DFT results

Compound  Symmetry  Method  Remark  Result
YMg14Mn  Amm2  r²SCAN  -  cell volume per atom 22.9 Å3/atom
Li6MgSn2  Pnnm  HSE  -  calculated band gap in the presence of spin-orbit coupling 0.00 eV
Zr5Al  P-62m  r²SCAN  -  hyperbolic bandwidth 0.00 eV; mean interband ε″ (800–2500 nm) 55
La8GeSe3S4  R-3m  r²SCAN+rVV10  -  calculated VBM–CBM gap 0.00 eV
Zr4Pt2O  I4/mmm  r²SCAN  -  C_abs/V of a small sphere in water (400–700 nm) 15 μm²/μm³; C_abs/V of a small sphere in water (700–1350 nm) 4.6 μm²/μm³
NbPt2  Immm  r²SCAN  -  imaginary dielectric function ε2 (interband only) at 0.5 eV 24; imaginary dielectric function ε2 (interband only) at 0.75 eV 24; imaginary dielectric function ε2 (interband only) at 1 eV 23; imaginary dielectric function ε2 (interband only) at 1.25 eV 24; imaginary dielectric function ε2 (interband only) at 1.5 eV 20; imaginary dielectric function ε2 (interband only) at 2 eV 23
C6H11N2O4P  P-1  r²SCAN+rVV10  -  B0 13 GPa
Ni2IrZn3  P-3m1  r²SCAN  -  cell volume per atom 12.3 Å3/atom
RbBa2PuO6  P2_1/c  r²SCAN shifted to the HSE06 gap  -  n at 589 nm along the indicatrix axis 11° from the crystallographic c axis 2.07; refractive index at 589 nm for light polarized along b 2.09; refractive index at 589 nm for light polarized at 23° to a 2.10
GdBiO3  R-3  r²SCAN shifted to the HSE06 gap  -  n(0) 2.21; ε_inf 4.88; real refractive index (589 nm) 2.28; Δn (long-wavelength limit) 0.036; birefringence value (Δn) at λ = 589 nm 0.040; Abbe number (νd) 24
Sb4As2Se3  C2/m  r²SCAN+rVV10  -  elastic stiffness C11 44.9 GPa; elastic stiffness C12 30.5 GPa; elastic stiffness C13 26.0 GPa; elastic stiffness C22 95.7 GPa; elastic stiffness C23 11.6 GPa; elastic stiffness C33 82.8 GPa
Cs2Ge2Se5  C2/c  r²SCAN+rVV10  -  Se 4p-band center vs. VBM (occupied states) -1.76 eV
ScVO2(SeO3)2  P2_1/c  r²SCAN  -  elastic stiffness C44 20.8 GPa; elastic stiffness C55 24.2 GPa; elastic stiffness C66 31.0 GPa; elastic stiffness C15 7.9 GPa; elastic stiffness C25 10.1 GPa; elastic stiffness C35 4.6 GPa
Ca2As3  P2/c  r²SCAN  -  nearest-neighbour As–As distance 2.47 Å; closest Ca–As contact distance 2.92 Å
BiPd2Te2  P6_3/mmc  r²SCAN+rVV10  metallic, and in good metals electrons carry most of the heat  ratio of bulk modulus to shear modulus 2.65; speed of longitudinal sound waves 3.07 km s⁻¹; shear wave velocity 1.54 km s⁻¹; average sound velocity 1.72 km s⁻¹; Debye temperature TD 178 K; amorphous limit of the lattice thermal conductivity 0.41 W/m-K
C11H9FN2O3  P-1  r²SCAN+rVV10  -  average Bader volume of C 8.8 Å^3; average Bader volume of H 5.6 Å^3; average Bader volume of O 15.3 Å^3; average Bader volume of N 15.6 Å^3; average Bader volume of F 16.1 Å^3
Cs2PuI5Cl  I4mm  r²SCAN+rVV10  -  magnitude of ms(Pu) with SOC 3.84 μB; total spin magnetic moment with spin-orbit coupling 3.92 μB per formula unit
ScHfSi4  Amm2  r²SCAN  -  elastic stiffness C11 271 GPa; elastic stiffness C12 86.7 GPa; elastic stiffness C13 52.1 GPa; elastic stiffness C22 219 GPa; elastic stiffness C23 69.3 GPa; elastic stiffness C33 141 GPa
Ti2MoRu  P4/mmm  r²SCAN  -  ħω_p 6.59 eV; r.m.s. Fermi speed 5.90 ×10⁵ m/s; bulk resistivity × electron mean free path 7.06 ×10⁻¹⁶ Ω m²; minimum unscreened plasma frequency 6.20 eV; maximum plasma frequency 6.77 eV; resistivity × MFP along the best axis 6.46 ×10⁻¹⁶ Ω m²
BaSrAg2In2  P-3m1  r²SCAN  -  Fermi-level DOS projected onto Ba 5d orbitals (per eV per Ba atom) 0.52; Fermi-level DOS projected onto Sr 4d orbitals (per eV per Sr atom) 0.52; Fermi-level DOS projected onto Ag 4d orbitals (per eV per Ag atom) 0.058; Fermi-level DOS projected onto In 5s orbitals (per eV per In atom) 0.029; Fermi-level DOS projected onto In 5p orbitals (per eV per In atom) 1.21
Ba2Pt4InAs3  P-4m2  r²SCAN  -  average net Bader charge per Ba atom 1.31 e; average net Bader charge per Pt atom -0.75 e; average net Bader charge per In atom 0.64 e; average net Bader charge per As atom -0.09 e
Nb4SnGeC2  P-6m2  r²SCAN  -  imaginary dielectric function ε2 (interband only) at 3 eV 18; imaginary dielectric function ε2 (interband only) at 5 eV 12
ScAu2In  P4/mmm  r²SCAN  -  average Bader volume of Sc 10.5 Å^3; average Bader volume of Au 24.5 Å^3; average Bader volume of In 19.4 Å^3
Ba2Rh3IrSb4  P-4m2  r²SCAN  -  magnitude of ms(Rh) with SOC 0.00 μB; magnitude of ms(Ir) with SOC 0.00 μB